First-principles data

compound	space group	functional	result
KRhO2	P6_3/mmc, no. 194	DFT (r2SCAN)	average volume of potassium atoms by Bader partitioning 15.8 Å³; average volume of rhodium atoms by Bader partitioning 12.8 Å³; average volume of oxygen atoms by Bader partitioning 10.8 Å³
Ca4Al6O13	I-43m	DFT (r2SCAN)	average volume of calcium atoms by Bader partitioning 14.5 Å³; average volume of aluminum atoms by Bader partitioning 3.5 Å³; average volume of oxygen atoms by Bader partitioning 20.1 Å³
V3WFe2	Cmmm, no. 65	DFT (r2SCAN)	average volume of vanadium atoms by Bader partitioning 10.5 Å³; average volume of tungsten atoms by Bader partitioning 19.0 Å³; average volume of iron atoms by Bader partitioning 14.5 Å³
CaCu2Au4	I4/mmm, no. 139	DFT (r2SCAN)	average volume of calcium atoms by Bader partitioning 12.5 Å³; average volume of copper atoms by Bader partitioning 12.5 Å³; average volume of gold atoms by Bader partitioning 21.5 Å³
CeNiP	P63/mmc	DFT (r2SCAN)	average volume of cerium atoms by Bader partitioning 19.4 Å³; average volume of nickel atoms by Bader partitioning 14.7 Å³; average volume of phosphorus atoms by Bader partitioning 19.8 Å³
ordered Cu3Sn0.5Ge0.5	Pmm2, no. 25	DFT (r2SCAN)	average volume of copper atoms by Bader partitioning 12.1 Å³; average volume of tin atoms by Bader partitioning 17.6 Å³; average volume of germanium atoms by Bader partitioning 15.5 Å³
Y4ZnInO	Cmcm	DFT (r2SCAN)	average volume of yttrium atoms by Bader partitioning 18.3 Å³; average volume of zinc atoms by Bader partitioning 37.7 Å³; average volume of indium atoms by Bader partitioning 43.6 Å³; average volume of oxygen atoms by Bader partitioning 13.4 Å³
KNa2ZnF6	P2_1/c, no. 14	DFT (r2SCAN)	average volume of potassium atoms by Bader partitioning 19.4 Å³; average volume of sodium atoms by Bader partitioning 8.5 Å³; average volume of zinc atoms by Bader partitioning 7.4 Å³; average volume of fluorine atoms by Bader partitioning 15.6 Å³
Sc4NiCu2Ga	R-3m, no. 166	DFT (r2SCAN)	average volume of scandium atoms by Bader partitioning 11.5 Å³; average volume of nickel atoms by Bader partitioning 23.1 Å³; average volume of copper atoms by Bader partitioning 21.3 Å³; average volume of gallium atoms by Bader partitioning 24.6 Å³
Ba3Al2SnGe	Imm2	DFT (r2SCAN)	average volume of barium atoms by Bader partitioning 32.0 Å³; average volume of aluminum atoms by Bader partitioning 23.8 Å³; average volume of tin atoms by Bader partitioning 50.1 Å³; average volume of germanium atoms by Bader partitioning 45.1 Å³
CaAgSi2	Pnma, no. 62	DFT (r2SCAN)	average volume of calcium atoms by Bader partitioning 14.1 Å³; average volume of silver atoms by Bader partitioning 21.7 Å³; average volume of silicon atoms by Bader partitioning 22.2 Å³
Cs5P2Br2	Cmce, no. 64	r²SCAN+rVV10	average volume of cesium atoms by Bader partitioning 39.0 Å³; average volume of phosphorus atoms by Bader partitioning 38.6 Å³; average volume of bromine atoms by Bader partitioning 45.6 Å³
Ba2AgIn3Ga4	P-4m2, no. 115	DFT (r2SCAN)	average volume of barium atoms by Bader partitioning 27.9 Å³; average volume of silver atoms by Bader partitioning 25.0 Å³; average volume of indium atoms by Bader partitioning 26.7 Å³; average volume of gallium atoms by Bader partitioning 23.5 Å³
InHfSbO6	P-31c, no. 163	DFT (r2SCAN)	average volume of indium atoms by Bader partitioning 12.1 Å³; average volume of hafnium atoms by Bader partitioning 9.9 Å³; average volume of antimony atoms by Bader partitioning 8.9 Å³; average volume of oxygen atoms by Bader partitioning 13.4 Å³
Zr2PtAl2	P4/mbm	DFT (r2SCAN)	average volume of zirconium atoms by Bader partitioning 16.1 Å³; average volume of platinum atoms by Bader partitioning 33.1 Å³; average volume of aluminum atoms by Bader partitioning 13.0 Å³
FrAlS3	P21/c	r²SCAN+rVV10	average volume of francium atoms by Bader partitioning 42.0 Å³; average volume of aluminum atoms by Bader partitioning 5.0 Å³; average volume of sulfur atoms by Bader partitioning 32.3 Å³